Computed values

- loss of one H atom from adsorbed CF3C(O)2CHC(CF3)O to the Ir(100) surface, leaving CF3C(O)2CC(CF3)O* and H*: harmonic transition-state theory on optB88-vdW//rev-vdW-DF2 (remark: the same calculation in rev-vdW-DF2 missed its lab check on barriers) log10 k_fwd (s⁻¹) at 200 °C 7.0, log10 k_fwd (s⁻¹) at 300 °C 8.1, log10 k_fwd (s⁻¹) at 400 °C 8.8, common logarithm of the rate constant of the back reaction in s⁻¹ per site, at 300 °C and unit coverages 5.8
- reaction Rh(MeCp)(chd)* → Rh(cyclo[C(CH2)CHCHCHCH])(chd)* + H* on Rh(211) precovered with 7.3 CO per nm², 1.78 nm² cell, chd: 1,3-cyclohexadiene: harmonic transition-state theory on r2SCAN+rVV10//rev-vdW-DF2 (remark: the same calculation in rev-vdW-DF2 missed its lab check on clean surfaces' barriers; the barrier may be too high, as the path starts above the reactants' lowest state; the slab's lower magnetic state isn't used; may be too fast, as any rise to the separated fragments isn't counted) log10 k_fwd (s⁻¹) at 200 °C 9.9, log10 k_fwd (s⁻¹) at 300 °C 10.3, log10 k_fwd (s⁻¹) at 400 °C 10.6, log10 γ (reaction probability per gas-phase collision with the surface, no blocking by the layer, 300 °C) 0.0
- CH3CH2I* → C2H5* + I* on Mo(110) with 5.3 × 10¹⁴ I atoms/cm² present beforehand, in-plane cell area 1.12 nm²: harmonic transition-state theory on r2SCAN+rVV10//rev-vdW-DF2 (remark: the same calculation in rev-vdW-DF2 missed its lab check on clean surfaces' barriers) log10 k_fwd (s⁻¹) at 200 °C 5.6, log10 k_fwd (s⁻¹) at 300 °C 6.9, log10 k_fwd (s⁻¹) at 400 °C 7.8
- reaction PtCl2(CO)2* → PtCl2(CO)* + CO* on Si-terminated PtSi(011) (axes b < a < c) precovered with 3.8 N(CH3)2 per nm², in-plane cell area 1.58 nm²: harmonic transition-state theory on RPBE//rev-vdW-DF2 (remark: an adsorbed state may be short-lived; it may split as it lands; DFT didn't follow the whole path; may be too fast, as any rise to the separated fragments isn't counted; the reactant is unbound in this method, so this means little) log10 k_fwd (s⁻¹) at 200 °C 5.7, log10 k_fwd (s⁻¹) at 300 °C 7.1, log10 k_fwd (s⁻¹) at 400 °C 8.1
- the reaction MoO2Br2* → MoO2Br* + Br* on Si-terminated tetragonal MoSi2(112) precovered with 6.5 CH3 per nm², 1.24 nm² cell: harmonic transition-state theory on optB88-vdW//rev-vdW-DF2 (remark: the same calculation in rev-vdW-DF2 missed its lab check on clean surfaces' barriers; the surface itself rearranges; the layer rearranges into a higher form than its reference, and a lower one may exist; it may split as it lands; the layer has a lower arrangement that the search missed; the saddle has no imaginary mode on a rigid slab; may include a further rebuilding of the surface; may be too fast, as any rise to the separated fragments isn't counted) log10 k_fwd (s⁻¹) at 200 °C 8.6, log10 k_fwd (s⁻¹) at 300 °C 9.3, log10 k_fwd (s⁻¹) at 400 °C 9.8
- reaction Al(dmap)Cl2* → Al(dmap)Cl* + Cl* on Al-terminated Ni2Al3(10-11), dmap: 1-dimethylamino-2-propoxide: harmonic transition-state theory on r2SCAN+rVV10//rev-vdW-DF2 (remark: the same calculation in rev-vdW-DF2 missed its lab check on barriers) log10 k_fwd (s⁻¹) at 200 °C 11.8, log10 k_fwd (s⁻¹) at 300 °C 12.0, log10 k_fwd (s⁻¹) at 400 °C 12.1, common logarithm of the rate constant of the back reaction in s⁻¹ per site, at 300 °C and unit coverages 8.6, base-10 logarithm of the reactive sticking coefficient at 300 °C 0.0
- the reaction CH3C(CH2)CH2* → tmm* + H* on Al-terminated NiAl(100), tmm: trimethylenemethane: harmonic transition-state theory on rev-vdW-DF2 (remark: this method missed its lab check on barriers) log10 k_fwd (s⁻¹) at 200 °C 5.7, log10 k_fwd (s⁻¹) at 300 °C 7.0, log10 k_fwd (s⁻¹) at 400 °C 7.9, common logarithm of the rate constant of the back reaction in s⁻¹ per site, at 300 °C and unit coverages 0.7
- reaction Hf(CH3O)(MeCp)2N* → Hf(CH3O)(MeCp)2* + N* on Hf/N-terminated HfN(100): harmonic transition-state theory on RPBE//rev-vdW-DF2 log10 k_fwd (s⁻¹) at 200 °C -18.2, log10 k_fwd (s⁻¹) at 300 °C -12.8, log10 k_fwd (s⁻¹) at 400 °C -8.9, common logarithm of the rate constant of the back reaction in s⁻¹ per site, at 300 °C and unit coverages 10.1